First-principles data

Within r2SCAN+rVV10, monoclinic ZrPbTl3Te4I in No. 15 is found to have a magnetic moment of 0.00 μB/atom.
Within strained cells' stresses (r2SCAN+rVV10), tetragonal Ga2InOs in No. 113 (temperature: 300, bands: hse06, carriers: holes, doping: 19) is found to have a P-wave modulus (AMSET input) of 226 GPa.
triclinic Re5TaTe8 in No. 1 (temperature: 600, bands: hse06, doping: 19) was studied in Boltzmann transport with scattering in proportion to the density of states (r2SCAN's bands fitted to HSE06's, without spin-orbit coupling), where its n-type Seebeck coefficient S (10¹⁹ cm⁻³, 600 K, DOS-proportional scattering) equals -412 μV/K and its p-type Seebeck coefficient S (10¹⁹ cm⁻³, 600 K, DOS-proportional scattering) equals 370 μV/K.
rhombohedral VCu2Te2 in No. 166 was studied in r2SCAN+rVV10, where its magnetic moment equals 0.00 μB/atom.